Simulation summary

compound; symmetry; case; functional; remark; result
4H-SiC; P63mc; interstitial W, 4H polytype, charge +3, spin 1/2, about Cs symmetry, nucleus: Si with 4 C at 1.77 to 2.04 Å and 1 W at 2.33 Å, 2.33 Å from the atom with the most spin, mean of 2 alike; PBEsol on HSE06 geometries; the isotropic part lacks core polarization; "²⁹Si isotropic hyperfine coupling constant 4.30 MHz; anisotropic HF interaction constant b for ²⁹Si (defined by A∥ = a + 2b) -1.75 MHz"
aq. HO₂⁻ oxidation of GeHF₂-SiH₃ (Ge-Si bond, cluster model for SiGe); -; explicit solvation by 3 extra waters, 1 molar etchant, oxidation in more than one elementary step; r2SCAN-D4/SMD//B3LYP-D4; "this method missed its lab check; the change with temperature is unreliable; ωB97M-V's barriers for Ge and SiGe are far above those from measured etch rates"; log10 of the per-bond transition state theory rate in s⁻¹ at 80 °C in 1 M etchant 5.9
the gas-phase dissociative ionization e⁻ + Te(iPr) → Te + iPr⁺ + 2 e⁻; -; -; PBE0-D3(BJ)//ωB97X-D3(BJ); "not checked against measurements; a structure keeps a stray imaginary mode"; thermochemical threshold at 0 K 9.43 eV
bare Rh(111); -; reacted SiH2Cl2 (split into Cl2Si (on Rh) and 2 × H (on Rh)), coverage 1.01 per nm²; r2SCAN on r2SCAN+rVV10 geometries; other products may be lower; surface work function in the presence of the adsorbate 5.22 eV
a free-standing (11-20) film of 10 cation layers cut from wurtzite (P63mc) GaN; -; with 1 H2O taken up on each face per 29 Å² cell; r2SCAN+rVV10; not checked against measurements; "average bond length in cation layer 1 from the surface (averaged over both surfaces) 1.894 Å; average bond length in cation layer 2 from the surface (averaged over both surfaces) 1.947 Å; average bond length in cation layer 3 from the surface (averaged over both surfaces) 1.950 Å; average bond length in cation layer 4 from the surface (averaged over both surfaces) 1.948 Å; average bond length in cation layer 5 from the surface (averaged over both surfaces) 1.948 Å"
Tl; P6₃/mmc; geometry optimized at the r²SCAN level; PBEsol + Boltzmann transport with a constant mean free path; the same calculation in r2SCAN missed its lab check; "ordinary Hall coefficient R0 at 295 K in a weak field parallel to a (negative for electron-like carriers) -1.11 ×10⁻¹⁰ m³/C; ordinary Hall resistivity per unit field ρH/B at 295 K for weak B along c (negative for electron-like conduction) -1.59 ×10⁻¹⁰ m³/C; direction-averaged ordinary low-field Hall coefficient RH at 295 K (negative for electrons) -1.27 ×10⁻¹⁰ m³/C"
beta-Si₃N₄; P6₃/m; selenium dopant on a nitrogen site (SeN), N site, CN = 3 (Si), d_avg = 1.73 Å, M = 1 μB (q = +2), 0 μB (q = +1), metastable at q = +1; r2SCAN + one-dimensional multiphonon theory with HSE06 coupling; "one charge would lose its carrier to a band; such values missed their lab check badly, and real capture can be far faster"; direct nonradiative multiphonon hole capture cross section at T = 300 K, initial charge state +1 2e-22 cm²
In-Ga-O in the amorphous phase (In:Ga at. ratio 3:1); -; "O atom (bonded to 3 In and 1 Ga; 2.91 Å from the defect) (the higher in coupling of 2 such) at an O vacancy holding one H (charge +1; as H on metal; the missing O was bonded to 3 In and 1 Ga; nearest metals In at 2.0 Å, In at 2.2 Å, In at 2.3 Å, Ga at 2.9 Å and In at 3.7 Å)"; LAK on r2SCAN geometries; "such values missed their lab check; a learned potential made the glass; the sign means little, as η is near 1"; C_Q (e²qQ/h) of ¹⁷O 2.80 MHz
Re₃B; Cmcm; -; LAK; "not checked against measurements; the lattice has imaginary phonons at 295 K in one or more functionals"; "ρλ along the a axis at constant λ 7.34 ×10⁻¹⁶ Ω m²; product of bulk resistivity and electron mean free path for current along b, with constant mean free path 16.8 ×10⁻¹⁶ Ω m²; resistivity–mean free path product for transport along c, constant-λ approximation 8.13 ×10⁻¹⁶ Ω m²; orientation-averaged ρ₀λ figure of merit in the constant-mean-free-path approximation 9.41 ×10⁻¹⁶ Ω m²"
transition state for gas-phase ligand exchange between SiCl₄ and Si₂H₆ to give SiHCl₃ and SiH₃SiH₂Cl; -; on the singlet potential energy surface; ωB97X-D3(BJ); -; "Si···Cl separation in the bond undergoing cleavage 2.18 Å; Si-Cl Mayer bond order (breaking bond) 0.82; Si···H separation in the bond undergoing cleavage 1.68 Å; Si-H Mayer bond order (breaking bond) 0.43; d(Si–H) of the forming bond 1.62 Å; Mayer bond order (MBO) of the Si–H bond being formed 0.50"
diamond-cubic Ge; -; substitutional gold (AuGe); hybrid DFT (HSE06); "a charge may not be stable; a further charge may be stable; this method missed its lab check"; maximum stable charge state 1 e
amorphous In-Ga-Zn oxide (In:Ga:Zn = 4:1:1); -; "O atom (bonded to 2 In and 1 Ga; 2.61 Å from the defect) at interstitial H (charge +1; as a hydroxyl; nearest metals Zn at 2.5 Å, In at 2.6 Å, Ga at 2.6 Å, In at 2.7 Å and In at 3.0 Å)"; HSE06 on r2SCAN geometries; "such values missed their lab check; a learned potential made the glass"; C_Q (e²qQ/h) of ¹⁷O 5.08 MHz
isolated Mn atom on suspended single-layer h-BN containing a V_B, strained 2% biaxially in tension; -; -; rev-vdW-DF2 on r2SCAN+rVV10 geometries; the same calculation in r2SCAN+rVV10 missed its lab check; "binding energy at the most stable site, relative to the free atom (positive = bound) 8.39 eV; transition-state energy for penetration relative to the free atom -7.85 eV"
HI/TiN(100) with mixed N/Ti termination; -; -; optB88-vdW//rev-vdW-DF2; the same calculation in rev-vdW-DF2 missed its lab check on binding energies; "G_ads (harmonic), 10 Pa, 200 °C 0.63 eV; G_ads (harmonic), 10 Pa, 300 °C 0.84 eV; G_ads (harmonic), 10 Pa, 400 °C 1.05 eV"
amorphous InGaZnO4; -; "O atom (neighbours Ga at 1.78 Å (which has 3 O), Ga at 1.89 Å (6 O), Zn at 1.95 Å (4 O); 3.06 Å from the defect) at an O vacancy (charge +1; the missing O was bonded to 2 Ga and 1 Zn; nearest metals Ga at 1.7 Å, Ga at 1.8 Å, Zn at 2.0 Å, In at 3.7 Å and Zn at 3.8 Å)"; HSE06 on r2SCAN geometries; "a learned potential made the glass; this form is never the stable one in HSE06"; "s-channel spin population in the atom's projector augmented-wave sphere 0.004 electrons; l = 1 projected spin population in the atom's PAW augmentation sphere 0.046 electrons"
amorphous In-Ga-Zn oxide (In:Ga:Zn = 2:1:1); -; "O atom (bonded to 2 In and 1 Zn; to 2 In and 1 Ga without the defect; 2.14 Å from the defect) at an O vacancy (charge +2; the missing O was bonded to 2 In and 2 Zn; nearest metals Zn at 1.8 Å, Zn at 2.1 Å, In at 2.3 Å, In at 2.7 Å and Ga at 3.3 Å)"; DFT (r2SCAN); "such values missed their lab check; a learned potential made the glass; includes a lasting rearrangement of the glass"; "C_Q (e²qQ/h) of ¹⁷O 6.04 MHz; asymmetry parameter of the nuclear quadrupole interaction 0.50"
the reaction CNH2* → CNH* + H* on Mo(110); -; -; harmonic transition-state theory on rev-vdW-DF2; this method missed its lab check on barriers; "200 °C forward rate constant, log10(k/s⁻¹) 3.3; 300 °C forward rate constant, log10(k/s⁻¹) 5.0; 400 °C forward rate constant, log10(k/s⁻¹) 6.3; log10 of the site-normalized backward rate constant in s⁻¹ at unit coverages, 300 °C -2.0"
bare tungsten(110); -; "reaction MoCl5 → MoCl4* + Cl* at a full inhibitor layer of 2,2,6,6-tetramethyl-3,5-heptanedione (enol) (bound by Hthd → C11H19O2* + ½ H2; 1.3 per nm²), supercell area 1.48 nm², p_gas = 10 Pa"; transition-state theory on r2SCAN+rVV10; "not checked against measurements; from a constrained structure, not a true saddle; other bonds change too; with estimated vibrations"; "log10 of net reaction events per site per second at 250 °C, disregarding competing reactions 4.1; log10 of net reaction events per site per second at 400 °C, disregarding competing reactions 4.1; log10 of net reaction events per site per second at 550 °C, disregarding competing reactions 4.0"
TiO₂ (anatase, 16 f.u.) with Ti partially replaced by 1 La and 1 Ta; -; lowest in energy of the arrangements tried, relaxed to σij = 0, C2 space group, ideal anatase frame with a ≤ b, one domain, fixed-strain response at 0 K; DFT-LDA; "the same calculation in r2SCAN+rVV10 missed its lab check; the cell is polar, so this may be a frozen ferroelectric's response"; "lowest principal static dielectric constant 21.7; principal static dielectric constant ε2 (ε1 ≤ ε2 ≤ ε3) 37.9; ε_static (largest eigenvalue) 39.1"
Mo5As4; I4/m; r2SCAN structure; hybrid DFT (HSE06); -; average Fermi velocity 5.22 ×10⁵ m/s
ordered Hf₀.₅Zr₀.₅O₂; Cmmm; tantalum dopant on a hafnium site (TaHf), dopant-favourable growth limit, (Δμ_Ta, Δμ_Hf) = (-0.09, -2.83) eV with respect to the elements; r2SCAN with HSE06 band edges; "the host itself is unstable; the chemical potentials are unsure; not checked against measurements"; "formation energy in the +1 charge state with the Fermi level at the valence band maximum -3.99 eV; formation energy in the 0 charge state with the Fermi level at the valence band maximum 0.45 eV; formation energy in the -1 charge state with the Fermi level at the valence band maximum 5.37 eV; formation energy in the -2 charge state with the Fermi level at the valence band maximum 10.27 eV; formation energy in the -3 charge state with the Fermi level at the valence band maximum 15.26 eV; formation energy ΔEf with the Fermi level at the center of the bandgap -1.35 eV"
SiOCH model surface of methylated a-SiO₂ (2.8 Si-CH₃/nm², 1.4 OH/nm²); -; "H2 adsorbed on a full inhibitor layer of hexamethyldisilazane (bound by SiMe3(NHSiMe3) + H* → SiC3H9* + SiC3H11N; 0.7 per nm²), slab cell with a surface area of 1.45 nm²"; rev-vdW-DF2//r2SCAN+rVV10; "r2SCAN+rVV10 missed its lab check on layers' densities and losses; one patch of a glass that a learned potential made; the slab may have a lower form"; molecular adsorption energy (negative if bound) -0.07 eV
[Ge(C₆H₅O₇)(OH)₂(H₂O)]⁻ dissolved in water; -; "octahedral, singlet, ligand bound by 1 alcohol O and 2 carboxyl O, protonated at carboxyl O; ligand, in any protonation state: citrate"; ωB97M-V/SMD//B3LYP-D4 with no outer waters; -; "intrinsic atomic orbital partial charge on germanium 1.69 e; intrinsic atomic orbital charge on the citrate ligand -1.89 e; mean IAO charge of the hydroxo ligands -0.50 e; IAO charge on the water ligand 0.21 e; IAO partial charge of the most positively charged hydrogen atom 0.442 e"
gas-phase oxidative addition Ru(cymene) + HI → RuH(cymene)I; -; cymene: p-cymene; ωB97X-D3(BJ) (ωB97X-V for some structures); -; "ΔSr(T = 298 K, P = 1 bar) -160.7 J/(mol K); ΔZPE_rxn 14.7 kJ/mol"